Calculated properties

unsupported 4-cation-layer Hf₀.₅Zr₀.₅O₂ (001) slab cleaved from the monoclinic P21/c phase, cations ordered in alternating Hf and Zr planes, 2 H₂O per surface, in-plane cell area 27 Å² by HSE06 on r²SCAN+rVV10 geometries (remark: this method missed its lab check; sensitive to the arrangement of H; the k-mesh can miss a band edge) => ionisation potential from the bulk valence band maximum at the higher-vacuum-level face 7.13 eV, bulk-based ionization potential (IP) of the surface with lower E_vac 6.95 eV
freestanding HfO₂ membrane with (010) faces and 4 cation layers, derived from the polar oIII polymorph (Pca2_1), polarization along c, fluorine substituted for oxygen 2:1 on both surfaces, 2 O replaced per surface per 26 Å² cell by one-shot HSE06 on r²SCAN+rVV10 orbitals and geometries (remark: not checked against measurements; it may have no barrier to the lower form; only metastable; the k-mesh can miss a band edge) => ionisation potential referenced to the higher of the two faces' vacuum levels 10.70 eV, depth of the valence band maximum below the lower of the two surface vacuum levels 8.39 eV, E_vac − E_CBM at the surface with the higher vacuum level 4.70 eV, χ (surface with lower E_vac) 2.39 eV, calculated electronic band gap (counting any surface states) 6.00 eV
unsupported 3-cation-layer ZrO₂ (110) slab cleaved from the monoclinic P21/c phase, no adsorbates by r²SCAN+rVV10 (remark: the same calculation in HSE06 missed its lab check; the k-mesh can miss a band edge) => ionisation potential from the bulk valence band maximum at the higher-vacuum-level face 6.06 eV, bulk-based ionization potential (IP) of the surface with lower E_vac 5.95 eV
freestanding anatase (I41/amd) TiO₂ (001) slab with 6 cation layers, 2×2 surface unit cell, area 57 Å², NH₃ adsorbed on both sides, 3 on each by one-shot HSE06 on r²SCAN+rVV10 orbitals and geometries (remark: this method missed its lab check; sensitive to the arrangement of H; the k-mesh can miss a band edge) => ionisation potential from the bulk valence band maximum at the higher-vacuum-level face 6.28 eV, bulk-based ionization potential (IP) of the surface with lower E_vac 5.71 eV
free-standing α-Al₂O₃(11-20) thin film (corundum, R-3c, 8 cation layers), Miller indices referred to a 4.8 × 4.8 × 13.0 Å cell, clean surface by r²SCAN+rVV10 (remark: the same calculation in HSE06 missed its lab check; the k-mesh can miss a band edge) => ionization energy from the bulk VBM averaged over both surfaces 8.82 eV